According to DFT-r2SCAN, Er₄BaSi₅O₁₇ (P2₁/m) has an elastic constant C46 of 19.1 GPa.
At the DFT-r2SCAN level, LiGeNbO₅ (Pnma) shows an elastic constant C44 of 58.6 GPa, an elastic constant C55 of 60.3 GPa and an elastic constant C66 of 33.7 GPa.
According to r2SCAN+rVV10, CaMgSb2 (Pnma) has an elastic constant C11 of 66.1 GPa, an elastic constant C12 of 15.1 GPa, an elastic constant C13 of 15.9 GPa, an elastic constant C22 of 97.3 GPa, an elastic constant C23 of 26.3 GPa and an elastic constant C33 of 84.7 GPa.
According to r2SCAN+rVV10, C10H12N2NiO6S2 (P-1) has an elastic constant C24 of -1.6 GPa, an elastic constant C25 of -5.4 GPa, an elastic constant C26 of -7.4 GPa, an elastic constant C34 of 11.0 GPa, an elastic constant C35 of -26.0 GPa and an elastic constant C36 of -6.4 GPa.
According to DFT-r2SCAN, CuNi₃Ca₂P₄ (P4̄m2) has an elastic constant C11 of 190 GPa, an elastic constant C12 of 73.2 GPa, an elastic constant C13 of 88.4 GPa, an elastic constant C33 of 206 GPa, an elastic constant C44 of 72.9 GPa and an elastic constant C66 of 45.3 GPa.
At the DFT-r2SCAN level, OsSc₃C₄ (Immm) shows an elastic constant C44 of 148 GPa, an elastic constant C55 of 126 GPa and an elastic constant C66 of 139 GPa.
According to DFT-r2SCAN, Sc4MnAl3 (Pmmm) has an elastic constant C44 of 15.9 GPa, an elastic constant C55 of 82.7 GPa and an elastic constant C66 of 83.9 GPa.
At the r2SCAN+U level, SrNiC₂O₆ (R3̄) shows an elastic constant C11 of 199 GPa, an elastic constant C12 of 81.6 GPa, an elastic constant C13 of 69.5 GPa, an elastic constant C33 of 105 GPa, an elastic constant C44 of 34.7 GPa and an elastic constant C14 of 20.5 GPa.
At the DFT-r2SCAN level, Zn₈AuCu₂ (Imm2) shows an elastic constant C11 of 172 GPa, an elastic constant C12 of 69.6 GPa, an elastic constant C13 of 85.2 GPa, an elastic constant C22 of 161 GPa, an elastic constant C23 of 95.3 GPa and an elastic constant C33 of 149 GPa.
According to DFT-r2SCAN, K2CeSi6O15 (C2/c) has an elastic constant C11 of 74.6 GPa, an elastic constant C12 of 25.3 GPa, an elastic constant C13 of 20.9 GPa, an elastic constant C22 of 75.2 GPa, an elastic constant C23 of 36.8 GPa and an elastic constant C33 of 104 GPa.
According to DFT-r2SCAN, Mn₅VTi₄ (P4/mmm) has an elastic constant C11 of 196 GPa, an elastic constant C12 of 24.6 GPa, an elastic constant C13 of 38.9 GPa, an elastic constant C33 of 192 GPa, an elastic constant C44 of 40.3 GPa and an elastic constant C66 of 51.4 GPa.
At the DFT-r2SCAN level, SnCuF₆ (P1̄) shows an elastic constant C44 of 33.6 GPa, an elastic constant C55 of 34.8 GPa, an elastic constant C66 of 24.9 GPa, an elastic constant C14 of 17.8 GPa, an elastic constant C15 of 2.2 GPa and an elastic constant C16 of 5.5 GPa.
According to DFT-r2SCAN, CsHS₂O₇ (P1̄) has an elastic constant C11 of 29.7 GPa, an elastic constant C12 of 7.4 GPa, an elastic constant C13 of 8.7 GPa, an elastic constant C22 of 24.3 GPa, an elastic constant C23 of 4.5 GPa and an elastic constant C33 of 16.4 GPa.
According to DFT-r2SCAN, Au₄AgSr₂Ge₃ (P4̄m2) has an elastic constant C11 of 117 GPa, an elastic constant C12 of 44.3 GPa, an elastic constant C13 of 73.0 GPa, an elastic constant C33 of 113 GPa, an elastic constant C44 of 18.3 GPa and an elastic constant C66 of 13.8 GPa.
According to DFT-r2SCAN, CaZnPF (P4/nmm) has an elastic constant C11 of 165 GPa, an elastic constant C12 of 25.9 GPa, an elastic constant C13 of 40.4 GPa, an elastic constant C33 of 107 GPa, an elastic constant C44 of 32.4 GPa and an elastic constant C66 of 27.0 GPa.
At the r2SCAN+rVV10 level, C₉H₆N₆ (P1̄) shows an elastic constant C44 of 11.3 GPa, an elastic constant C55 of 6.3 GPa, an elastic constant C66 of 9.6 GPa, an elastic constant C14 of -1.2 GPa, an elastic constant C15 of 0.5 GPa and an elastic constant C16 of -2.6 GPa.